{"compound": "H-covered Si(001)-2×1, with one Ga atom as the first atom's partner in its dimer", "system": "reaction H* + H* → H2(g) (recombinative desorption) at neighbouring atoms of two dimers in one row (Si-H and Si-H), Ga without H, 2.36 nm² supercell", "method": "transition-state theory on r2SCAN+rVV10", "remark": "this method missed its lab check on barriers", "log10(k/s⁻¹) at 400 °C": -2.7, "log10(k/s⁻¹) at 600 °C": 1.2, "log10(k/s⁻¹) at 800 °C": 3.7, "log10(k/s⁻¹) at 1000 °C": 5.4}
{"compound": "rebonded SB step model of otherwise clean Si(001)-(2 × 1)", "system": "reaction CH3* + H* → CH4(g) (recombinative desorption) at the two atoms of the upper terrace's last dimer (Ge-CH3 and Ge-H), periodic surface cell, 4.73 nm²", "method": "transition-state theory on HSE06-D3(BJ)//r2SCAN+rVV10", "remark": "r2SCAN+rVV10 missed its lab check on barriers; a higher saddle may lie on the way; other bonds change too; the steps were kept buckled, though a level form with spins is lower in some methods; the surface rearranged as it relaxed", "log10(k/s⁻¹) at 400 °C": -2.7, "log10(k/s⁻¹) at 600 °C": 1.0, "log10(k/s⁻¹) at 800 °C": 3.4, "log10(k/s⁻¹) at 1000 °C": 5.0}
{"compound": "otherwise H-terminated Si(001)-(2×1)", "system": "reaction AlCl3(g) → AlCl2* + Cl* (dissociative adsorption) at the two atoms of one dimer (bare Si and bare Si), slab area 2.36 nm² per cell", "method": "transition-state theory on r2SCAN+rVV10", "remark": "this method missed its lab check on barriers; the saddle may be that of another motion", "base-10 logarithm of the forward reaction rate constant (s⁻¹) from the adsorbed complex at 400 °C": 11.2, "base-10 logarithm of the forward reaction rate constant (s⁻¹) from the adsorbed complex at 600 °C": 11.5, "base-10 logarithm of the forward reaction rate constant (s⁻¹) from the adsorbed complex at 800 °C": 11.7, "base-10 logarithm of the forward reaction rate constant (s⁻¹) from the adsorbed complex at 1000 °C": 11.8}
{"compound": "otherwise clean Si(001)-2×1, with one Sn atom just under the site", "system": "reaction Cl* + H* → HCl(g) (recombinative desorption) at the two atoms of one dimer (Si-Cl and Si-H), 2.36 nm² cell", "method": "transition-state theory on r2SCAN+rVV10", "remark": "this method missed its lab check on barriers; the products lie above the transition state; the saddle may be that of another motion", "log10(k/s⁻¹) at 400 °C": -4.9, "log10(k/s⁻¹) at 600 °C": -0.4, "log10(k/s⁻¹) at 800 °C": 2.4, "log10(k/s⁻¹) at 1000 °C": 4.3}
{"compound": "α-cristobalite SiO2(101) with 4.9 single silanols per nm²", "system": "reaction O-H* + W(NtBu)2(NMe2)2 → O-W(NtBu)2(NMe2)* + HNMe2 (first ligand exchange), 1.63 nm² cell", "method": "transition-state theory on HSE06-D3(BJ)//r2SCAN+rVV10", "remark": "r2SCAN+rVV10 missed its lab check on barriers", "log10 of the surface reaction rate constant in s⁻¹, starting from the adsorbed state, at 100 °C": 11.3, "log10 of the surface reaction rate constant in s⁻¹, starting from the adsorbed state, at 200 °C": 11.7, "log10 of the surface reaction rate constant in s⁻¹, starting from the adsorbed state, at 300 °C": 11.9, "log10 of the surface reaction rate constant in s⁻¹, starting from the adsorbed state, at 400 °C": 12.1}
{"compound": "H-terminated Ge(001)-(2×1) under −1.5% in-plane strain", "system": "reaction H* + H* → H2(g) (recombinative desorption; both atoms leave one Ge atom) with both atoms from the first of two neighbouring top atoms that aren't dimerised (GeH-H and GeH-H), periodic surface cell, 2.48 nm²", "method": "transition-state theory on ωB97M-V//r2SCAN+rVV10 with a CCSD(T) cluster correction", "remark": "r2SCAN+rVV10 missed its lab check on barriers", "log10(k/s⁻¹) at 300 °C": -1.8, "log10(k/s⁻¹) at 400 °C": 0.5, "log10(k/s⁻¹) at 500 °C": 2.2}